DFT results

crystal, space group, functional, result
potassium triiodomercurate (KHgI3), Pna21, HSE06 with spin-orbit coupling, "HSE06 k-linear spin-splitting coefficient at the CBM 0.17 eV Å; HSE06 overall share of conduction-band-edge spins along a single axis 97 %; difference between the minimum direct gap and the fundamental gap (HSE06+SOC) 0.00 eV; overall single-axis fraction of the VBM spin texture (HSE06) 58 %; ΔE_valley (VBM, HSE06) 0.000 meV"
PbC2NH8I2Br, P1, HSE06 with spin-orbit coupling, "HSE06 k-linear spin-splitting coefficient at the CBM 2.32 eV Å; HSE06 overall share of conduction-band-edge spins along a single axis 52 %; difference between the minimum direct gap and the fundamental gap (HSE06+SOC) 0.01 eV; overall single-axis fraction of the VBM spin texture (HSE06) 81 %; ΔE_valley (VBM, HSE06) 0.000 meV; relative weight of the Rashba component in the HSE06 conduction-band-edge spin texture 47 %"
PbAl9P9Te2S36, P1, HSE06 with spin-orbit coupling, "HSE06 k-linear spin-splitting coefficient at the CBM 1.41 eV Å; HSE06 overall share of conduction-band-edge spins along a single axis 63 %; difference between the minimum direct gap and the fundamental gap (HSE06+SOC) 0.23 eV; overall single-axis fraction of the VBM spin texture (HSE06) 99 %; ΔE_valley (VBM, HSE06) 0.000 meV; relative weight of the Rashba component in the HSE06 conduction-band-edge spin texture 1 %"
Bi2O2(TeO3), Cm, HSE06 with spin-orbit coupling, "HSE06 k-linear spin-splitting coefficient at the CBM 0.66 eV Å; HSE06 overall share of conduction-band-edge spins along a single axis 57 %; difference between the minimum direct gap and the fundamental gap (HSE06+SOC) 0.78 eV; overall single-axis fraction of the VBM spin texture (HSE06) 67 %; ΔE_valley (VBM, HSE06) 0.000 meV; relative weight of the Rashba component in the HSE06 conduction-band-edge spin texture 86 %"
Bi2WO6, Aea2, HSE06 with spin-orbit coupling, "HSE06 k-linear spin-splitting coefficient at the CBM 0.53 eV Å; HSE06 overall share of conduction-band-edge spins along a single axis 92 %; difference between the minimum direct gap and the fundamental gap (HSE06+SOC) 0.00 eV; overall single-axis fraction of the VBM spin texture (HSE06) 75 %; ΔE_valley (VBM, HSE06) 0.000 meV; relative weight of the Rashba component in the HSE06 conduction-band-edge spin texture 23 %"
TlBiO2, Pm, HSE06 with spin-orbit coupling, "HSE06 k-linear spin-splitting coefficient at the CBM 1.90 eV Å; HSE06 overall share of conduction-band-edge spins along a single axis 74 %; difference between the minimum direct gap and the fundamental gap (HSE06+SOC) 0.02 eV; overall single-axis fraction of the VBM spin texture (HSE06) 70 %; ΔE_valley (VBM, HSE06) 0.000 meV; relative weight of the Rashba component in the HSE06 conduction-band-edge spin texture 38 %"
LiPbAt3, P3m1, HSE06 with spin-orbit coupling, "HSE06 k-linear spin-splitting coefficient at the CBM 0.11 eV Å; HSE06 overall share of conduction-band-edge spins along a single axis 50 %; difference between the minimum direct gap and the fundamental gap (HSE06+SOC) 0.00 eV; overall single-axis fraction of the VBM spin texture (HSE06) 50 %; ΔE_valley (VBM, HSE06) 0.000 meV; relative weight of the Rashba component in the HSE06 conduction-band-edge spin texture 100 %"